First-principles data

PBEsol+DMFT run on tetragonal Cr2SnTe4 (I4_1/amd, No. 141), neutral Te_Cr, 28-atom cell finished: largest persistent d-electron local moment in the paramagnet = 3.781 μ_B, largest instantaneous d-shell magnetic moment = 3.940 μ_B
PBEsol+DMFT run on orthorhombic NbTaGe (Pnma, No. 62) finished: largest persistent d-electron local moment in the paramagnet = 0.072 μ_B, largest instantaneous d-shell magnetic moment = 1.715 μ_B, mass enhancement factor = 1.063
PBEsol+DMFT run on cubic cobalt (Fm-3m, No. 225) finished: largest persistent d-electron local moment in the paramagnet = 0.729 μ_B, largest instantaneous d-shell magnetic moment = 1.613 μ_B, mass enhancement factor = 2.191
PBEsol+DMFT run on monoclinic Co5Ir2 (C2/m, No. 12), (001) facet, 11.2 Å film finished: largest persistent d-electron local moment in the paramagnet = 1.146 μ_B, largest instantaneous d-shell magnetic moment = 1.772 μ_B, mass enhancement factor = 2.112
PBEsol+DMFT run on cubic AlFeMn2 (Fm-3m, No. 225) (remark: not the ground state) finished: largest persistent d-electron local moment in the paramagnet = 2.067 μ_B, largest instantaneous d-shell magnetic moment = 2.653 μ_B
PBEsol+DMFT run on Sc2TiInO (P4/mmm), W substituting for Ti, 1 in 6 finished: largest persistent d-electron local moment in the paramagnet = 0.700 μ_B, largest instantaneous d-shell magnetic moment = 1.705 μ_B
PBEsol+DMFT run on wolframite-type nickel molybdate, N_O (next to 1 Mo and 2 Ni), 1 in 16 (remark: not the ground state) finished: largest persistent d-electron local moment in the paramagnet = 1.789 μ_B, largest instantaneous d-shell magnetic moment = 1.857 μ_B
PBEsol+DMFT run on cubic Ni2ZrSc (Fm-3m, No. 225), (110) facet, 4.5 Å film finished: largest persistent d-electron local moment in the paramagnet = 0.014 μ_B, largest instantaneous d-shell magnetic moment = 1.029 μ_B, mass enhancement factor = 1.055